Computed values

Formula	Symmetry	Case	Functional	Remark	Result	experiment
cubic BaCs2H6Mg	Fm-3m	-	r²SCAN	-	theoretical least direct gap 3.30 eV	-
tetragonal Co2Fe	P4/mmm	-	r²SCAN	-	shear modulus 113 GPa; Young's modulus 286 GPa	-
trigonal Au3LuO6	P3121	-	r²SCAN	-	formation energy -1.1 eV per atom	-
trigonal B8Na4Ta3	P-3m1	-	r²SCAN	-	volume 13 Å³ per atom	-
tetragonal CuGaSe4Si	I-4	As incorporated on the Se sublattice	r2SCAN, against HSE06's band edges	-	defect's donor level, below the conduction-band bottom 1.59 eV; defect's acceptor level, above the valence-band top 1.03 eV; defect's deepest level, from the nearer band edge 0.64 eV	-
SrTaN2	R-3m	-	r²SCAN	-	volume 13 Å³ per atom	-
MgBeTe2	I-42d	-	r²SCAN	-	formation energy -0.7 eV per atom	-
monoclinic ordered W0.6Mo0.4O3	Cc	-	HSE	-	theoretical least direct gap 3.58 eV; theoretical band gap with spin-orbit coupling 3.51 eV	-
orthorhombic CdLu2Se4	Pnma	-	r2SCAN+rVV10	-	density 6.92 g/cm³; energy above competing phases 35 meV/atom; cohesive energy 4.72 eV/atom	CdLu2Se4 (spinel, Fd-3m): density = 6.7 g/cm³
ZnAlAsTe	P-421m	-	DD-r2SCANH with spin-orbit coupling	-	excess of the least direct gap over the band gap by DD-r2SCANH 0.00 eV	-
tetragonal ReV2	P42/mnm	-	r²SCAN	-	density 11.30 g/cm³; energy above competing phases 234 meV/atom; cohesive energy 5.79 eV/atom; states at Fermi level 0.96 per eV per atom	-
monoclinic AlCsSTe	Cc	-	r2SCAN+rVV10	-	shear modulus 6 GPa; Young's modulus 15 GPa	-
triclinic (VO)2(PO4)2·H2O	P-1	-	r2SCAN+U+rVV10	-	density 2.72 g/cm³	-
monoclinic AgCuO2	C2/m	-	r2SCAN+U+rVV10	-	formation energy -0.5 eV per atom	-
rhombohedral CaF2KNSr (01-15)	R3m	-	r²SCAN	may be polar	surface energy 0.5 J/m²	-
Ag2MnSiSe4	Pmn21	-	r2SCAN+rVV10	-	formation energy -0.5 eV per atom	-